DFT results

Sr2ZnPAs [Cmc21], (110) surface, 12.2 Å film / r2SCAN+D3(BJ)-ATM / surface energy σ: 1.07 J m-2
LaAgZn2 [Fm-3m], (110) surface, 12.1 Å film / HSE06 (remark: doubtful: it includes the strain energy of another functional's geometry) / surface energy σ: 0.89 J m-2
strontium gold phosphide (SrAuP) [I41md], (100) slab, 10.7 Å thick film / r2SCAN / surface energy σ: 0.95 J m-2
Y2FeC2 [C2/m], (010) surface, 10.0 Å film / r2SCAN / surface energy σ: 1.24 J m-2
barium tantalum nitride (Ba2TaN3) [C2/c], (001) slab, 19.7 Å thick film / r2SCAN / surface energy σ: 0.75 J m-2
MgSc2Au4In intermetallic [R-3m], (11-20) slab, 9.4 Å thick film / PBEsol / surface energy σ: 1.17 J m-2
CoCu2Al4 intermetallic [C2/m], (001) slab, 8.0 Å thick film / EAM (force field) / surface energy σ: 1.44 J m-2
Nb8In intermetallic [I4/mmm], (110) slab, 20.8 Å thick film / PET-OMat-S (machine-learned potential) / surface energy σ: 2.24 J m-2
Nb6PtGa intermetallic [I4/mmm], (100) slab, 9.5 Å thick film / PBEsol / surface energy σ: 2.21 J m-2
sodium palladium hydride (Na2PdH6) [Fm-3m], (111) slab, 4.2 Å thick film / r2SCAN+rVV10 / surface energy σ: 0.28 J m-2
W5Mo4 intermetallic [C2/m], (100) slab, 18.9 Å thick film / r2SCAN / surface energy σ: 4.11 J m-2
GaAl2PAs2 [Immm], (001) surface, 5.7 Å film / PBEsol / surface energy σ: 0.97 J m-2
strontium lanthanum gallium oxide (SrLaGaO4) [I4mm], (100) slab, 7.7 Å thick film / PBEsol / surface energy σ: 1.06 J m-2
(11-20) Al2GaN2P surface [P3m1], 8.3 Å thick film / r2SCAN+D3(BJ) / surface energy σ: 0.97 J m-2
IrZnIn2 [P63/mmc], (0001) surface, 8.6 Å film / HSE12 (remark: doubtful: it includes the strain energy of another functional's geometry) / surface energy σ: 1.11 J m-2
CoIn2 [Fddd], (100) surface, 5.2 Å film / PBEsol / surface energy σ: 1.04 J m-2
Ni2CuAl intermetallic [Pmmm], (110) slab, 4.1 Å thick film / WC (remark: doubtful: it includes the strain energy of another functional's geometry) / surface energy σ: 1.87 J m-2
yttrium aluminum nitride (Y3AlN) [Cmcm], (110) slab, 10.2 Å thick film / PBEsol / surface energy σ: 1.25 J m-2
Sr2BiI [R-3m], (11-20) surface, 9.7 Å film / PBEsol / surface energy σ: 0.53 J m-2
potassium silver selenide (KAgSe) [P4/nmm], (100) slab, 13.3 Å thick film / HSE06 / surface energy σ: 0.33 J m-2
Mg3PdCu intermetallic [Cmcm], (100) slab, 4.5 Å thick film / HSE06 (remark: doubtful: it includes the strain energy of another functional's geometry) / surface energy σ: 0.96 J m-2
SrRu2SiP [I4mm], (100) surface, 8.2 Å film / HSE06 (remark: doubtful: it includes the strain energy of another functional's geometry) / surface energy σ: 1.85 J m-2
Fe5Co2 [R-3m], (10-11) surface, 10.1 Å film / PBEsol / surface energy σ: 3.09 J m-2
(311) L12 AlPt3 surface, 3.5 Å thick film / PBEsol (remark: doubtful: the cells may differ in a second way, such as a distortion that only some of them made, so their differences needn't come from the stated change) / surface energy σ: 2.29 J m-2